Computed values

At the transition-state theory on HSE06-D3(BJ)//r2SCAN+rVV10 level, the ligand transfer F* + SOCl2 → Cl* + SOFCl, which hands Cl to a top Si atom (originally bonded to 3 N and 1 F) on β-Si3N4(0001) with 6.0 F and 6.0 NH per nm² (1.50 nm² cell) (remark: r2SCAN+rVV10 missed its lab check on barriers; a lower path may exist) shows a log10 of the rate per empty site in s⁻¹ for gas-phase reactant at 1 Torr crossing the barrier at 150 °C of -28.4, a log10 of the rate per empty site in s⁻¹ for gas-phase reactant at 1 Torr crossing the barrier at 250 °C of -22.8, a log10 of the rate per empty site in s⁻¹ for gas-phase reactant at 1 Torr crossing the barrier at 350 °C of -19.1, a log10 of the rate constant (s⁻¹) from the adsorbed state at 150 °C of -22.1, a log10 of the rate constant (s⁻¹) from the adsorbed state at 250 °C of -15.6 and a log10 of the rate constant (s⁻¹) from the adsorbed state at 350 °C of -11.2.
At the transition-state theory on HSE06-D3(BJ)//r2SCAN+rVV10 level, the etch step (*O)3SiF + HCl(g) → (*O)2SiClF + *OH (HCl breaking the Si-O back bond) on amorphous SiO₂ surface with 4.1 fluorine atoms per square nanometer (at the silicon atom that originally has one 1.56 Å Si-F bond and 1.61, 1.62 and 1.64 Å Si-O bonds, losing the 1.64 Å bond, 1.45 nm² per cell) (remark: r2SCAN+rVV10 missed its lab check on barriers; one patch of a glass that a learned potential made; one site of one small amorphous model; the surface is metastable, as it has a lower form) shows a log10 reaction rate (s⁻¹ per free site, from gas, 1 Torr, 25 °C) of -19.0, a log10 reaction rate (s⁻¹ per free site, from gas, 1 Torr, 250 °C) of -9.9, a log10 reaction rate (s⁻¹ per free site, from gas, 1 Torr, 600 °C) of -4.9, a log10 of the rate constant in s⁻¹ for reaction from the adsorbed state at 25 °C of -14.8, a log10 of the rate constant in s⁻¹ for reaction from the adsorbed state at 250 °C of -3.8 and a log10 of the rate constant in s⁻¹ for reaction from the adsorbed state at 600 °C of 2.0.
According to transition-state theory on HSE06-D3(BJ)//r2SCAN+rVV10, the etch step (*Si)3SiCl + HF(g) → (*Si)2SiClF + *SiH (HF breaking the Si-Si back bond) on hydrogen-terminated silicon (111) with one Si-H bond per top-layer atom (in-plane cell area of 1.15 nm²) (remark: r2SCAN+rVV10 missed its lab check on barriers; other bonds change too) has a log10 reaction rate (s⁻¹ per free site, from gas, 1 Torr, 25 °C) of -29.5, a log10 reaction rate (s⁻¹ per free site, from gas, 1 Torr, 250 °C) of -15.5, a log10 reaction rate (s⁻¹ per free site, from gas, 1 Torr, 600 °C) of -8.0, a log10 of the rate constant in s⁻¹ for reaction from the adsorbed state at 25 °C of -23.6 and a log10 of the rate constant in s⁻¹ for reaction from the adsorbed state at 250 °C of -8.4.
At the transition-state theory on RPBE//r2SCAN+rVV10 level, the reaction GaCl3(g) + H* → GaCl2* + HCl(g) (exchange with a surface group; the two bonds swap partners) at a surface Ge atom on Ge(111)-H surface (surface supercell of 1.25 nm²) (remark: not checked against measurements) shows a base-10 logarithm of the per-site rate (s⁻¹, per free site) of barrier crossing from the gas at 1 Torr and 300 °C of -9.6, a base-10 logarithm of the per-site rate (s⁻¹, per free site) of barrier crossing from the gas at 1 Torr and 400 °C of -7.8 and a base-10 logarithm of the per-site rate (s⁻¹, per free site) of barrier crossing from the gas at 1 Torr and 500 °C of -6.5.
According to transition-state theory on RPBE//r2SCAN+rVV10, the reaction CH3(g) + H* → CH4(g) (abstraction by a radical) at a surface N atom on H-covered InN(0001̄) surface (θ_H = 0.75 ML, cell area 1.30 nm²) (remark: r2SCAN+rVV10 missed its lab check on barriers) has a base-10 logarithm of the per-site rate (s⁻¹, per free site) of barrier crossing from the gas at 1 Torr and 400 °C of 1.0, a base-10 logarithm of the per-site rate (s⁻¹, per free site) of barrier crossing from the gas at 1 Torr and 550 °C of 1.6 and a base-10 logarithm of the per-site rate (s⁻¹, per free site) of barrier crossing from the gas at 1 Torr and 700 °C of 2.0.
At the transition-state theory on r2SCAN+rVV10 level, the reaction H(g) + F* → HF(g) (abstraction by a radical) at a surface C atom on otherwise H-covered C(001)-2×1 (diamond) (with an H-terminated C neighbour, 1.01 nm² supercell) (remark: this method missed its lab check on barriers) shows a base-10 logarithm of the per-site rate (s⁻¹, per free site) of barrier crossing from the gas at 1 Torr and 700 °C of 1.5, a base-10 logarithm of the per-site rate (s⁻¹, per free site) of barrier crossing from the gas at 1 Torr and 900 °C of 2.3 and a base-10 logarithm of the per-site rate (s⁻¹, per free site) of barrier crossing from the gas at 1 Torr and 1100 °C of 2.8.
According to transition-state theory on HSE06-D3(BJ)//r2SCAN+rVV10 with a ωB97M-V cluster correction, the reaction GeH3SiH3(g) + H* → SiH3* + GeH4(g) (exchange with a surface group; the molecule's Si atom gives one of its own H atoms to the leaving group, and takes the surface's) at a surface Ge atom next to Si on H-saturated Si(001)-(2×1) surface (simulation cell of area 2.36 nm²) (remark: not checked against measurements) has a log10 reaction rate (s⁻¹ per free site, from the gas, 1 Torr, 400 °C) of -9.8, a log10 reaction rate (s⁻¹ per free site, from the gas, 1 Torr, 600 °C) of -6.9, a log10 reaction rate (s⁻¹ per free site, from the gas, 1 Torr, 800 °C) of -5.0, a log10 reaction rate (s⁻¹ per free site, from the gas, 1 Torr, 1000 °C) of -3.7, a log10 of the rate constant (s⁻¹) for reaction from the adsorbed state at 400 °C of -2.4 and a log10 of the rate constant (s⁻¹) for reaction from the adsorbed state at 600 °C of 1.2.
At the transition-state theory on r2SCAN+rVV10 level, the reaction NH3(g) → NH2* + H* (dissociative adsorption; NH2 goes to the Ge atom and H to the Sn atom) at the two atoms of one dimer (bare Ge and bare Sn) on clean Ge(001)-2x1 (surface supercell of 2.56 nm²) (remark: this method missed its lab check on barriers) shows a base-10 logarithm of the per-site rate (s⁻¹, per free site) of barrier crossing from the gas at 1 Torr and 300 °C of -1.5, a base-10 logarithm of the per-site rate (s⁻¹, per free site) of barrier crossing from the gas at 1 Torr and 400 °C of -1.0, a base-10 logarithm of the per-site rate (s⁻¹, per free site) of barrier crossing from the gas at 1 Torr and 500 °C of -0.5, a log10 of the rate constant in s⁻¹ from the adsorbed state at 300 °C of -1.2, a log10 of the rate constant in s⁻¹ from the adsorbed state at 400 °C of 0.8 and a log10 of the rate constant in s⁻¹ from the adsorbed state at 500 °C of 2.4.